First-principles data

Compound  Space group  System  Theory  Remark  Result
gaseous SiMe2Br  -  name: bromodimethylsilicon  G0W0@ωB97X-D3(BJ)//ωB97X-D3(BJ)  not checked against measurements  E_B of occupied level 13 (numbered from the HOMO, degenerate levels grouped) 23.1 eV; E_B of occupied level 14 (numbered from the HOMO, degenerate levels grouped) 24.0 eV
bare, unpassivated (110) GaAs  -  surface As atom (bonded to 3 Ga, and to Ga of the adsorbate; 0.2 Å below the adsorbate-free surface's top heavy atom; one of 2 alike) beside reacted GaEt3 (split into C4H10Ga (on As) and C2H5 (on Ga)), surface coverage 0.74 nm⁻²  PBEsol ΔSCF on r2SCAN+rVV10 geometries  its lab check passed, but had no case like this; other products may be lower  As 3d5/2 binding energy shift relative to the substrate peak -0.02 eV
amorphous In-Ga-Zn oxide (In:Ga:Zn = 10:1:1)  -  Ga atom (neighbours O at 1.83, 1.85 and 1.87 Å; H at 1.63 Å; nearest metal Ga at 2.98 Å; 1.63 Å from the defect) at an O vacancy holding one H (charge +1; as H on metal; the missing O was bonded to 2 Ga and 1 Zn; nearest metals Ga at 1.8 Å, Zn at 1.9 Å, Ga at 2.8 Å, Ga at 3.2 Å and In at 3.5 Å)  HSE06 ΔSCF on r2SCAN geometries  not checked against measurements; a learned potential made the glass; without the cell's charged background, about 0.2 eV higher per unit of positive charge  Ga 2p core-level binding energy shift relative to the Ga average in the defect-free film -0.02 eV
clean (-111)-oriented monoclinic ZrO2 surface  -  F atom (bonded to Si, and to Zr of the surface; F-Si 1.80 Å, F-surface Zr 2.22 Å) of intact adsorbed SiF4, surface coverage 0.75 nm⁻²  PBEsol ΔSCF on r2SCAN+rVV10 geometries  its lab check passed, but had no case like this; at best metastable, as a reacted form is lower  F 1s binding energy (referenced to the vacuum level of the adsorbate-free surface, calibrated to one measured line) 690.54 eV
Ru2Al3  I4/mmm  Mg diffusion via vacancies, at a Ru lattice site with a paired Ru vacancy, rich limits bounded by the pure elements or by spontaneously forming vacancies, no competing compounds included  RPBE on r2SCAN geometries  the same calculation in r2SCAN missed its lab check; an upper bound; diffusion in real samples may be far faster  diffusion activation energy at the equilibrium vacancy concentration under Ru-rich conditions 4.93 eV; diffusion activation energy at the equilibrium vacancy concentration under Al-rich conditions 3.25 eV
bare 2×2-reconstructed Si(111) containing adatoms and rest atoms, following fluorine adsorption to 11.7 × 10¹⁴ cm⁻²  -  periodic surface cell, 1.53 nm² in area  HSE06//r2SCAN+rVV10  a rebuilt layer, which a real surface needn't reach; r2SCAN+rVV10 missed its lab check on level shifts  surface-modification-induced change in vacuum level relative to the electrostatic potential at the slab center 1.82 eV
dissociation of adsorbed AlClF into adsorbed AlCl and F on the Al/Ru-terminated RuAl(110) surface  -  -  rev-vdW-DF2  -  d_TS(Al-F), breaking bond 2.71 Å; rigid-slab imaginary frequency at the first-order saddle point, given as a positive number 107 cm-1; transition-state net Bader charge of the adsorbate 0.09 e; zero-point energy correction to the forward activation energy -0.02 eV
substitutional Ag on the Pd site in amorphous Pd80Si20  -  unweighted average over sites  r2SCAN  not checked against measurements; a learned potential made the glass; some hops differ from the host atom's; only 2 sites gave a value; sites were chosen for an easy hop of the host's atom  impurity–vacancy binding energy with a neighboring V_Pd (positive values mean attraction) 0.11 eV